At the ωB97M-V//ωB97X-D3(BJ) level, gaseous Mo(acac)3 (name: tris(acetylacetonato)molybdenum) shows a ground-state spin multiplicity of 4.
According to ωB97M-V//ωB97X-D3(BJ), gaseous Mo(CO)4(py)⁻ (anion of: tetracarbonyl(pyridine)molybdenum) has a ground-state spin multiplicity of 2.
According to ωB97M-V//ωB97X-D3(BJ), gaseous MnCpCl has a ground-state spin multiplicity of 6.
According to ωB97M-V//ωB97X-D3(BJ), gaseous MoH2(cyclo[C(CH2CH2)CHCHCHCH])(EtCp) has a ground-state spin multiplicity of 2.